## Ru₂V₃(110) surface (#123), 4.2 Å film
vdW-DF3-opt1 results
density of states within about 0.2 eV of the Fermi level: 1.395 states/eV per atom

## WO3 (P63/mcm), neutral O vacancy (next to 1 W), 24-atom cell
HSE06 results
remark: doubtful
net spin moment of the cell: 0.250 μB
largest spin moment on one atom: 0.062 μB

## Sn₅Ge₇ (#143)
PBEsol results
density of states within about 0.4 eV of the Fermi level: 0.128 states/eV per atom

## Ga₃ZnY(100) surface (#107), 8.3 Å film
r2SCAN results
mean distance to the nearest neighbour: 2.639 Å
distance between the film's outermost nuclei: 6.747 Å
shortest distance between two atoms: 2.431 Å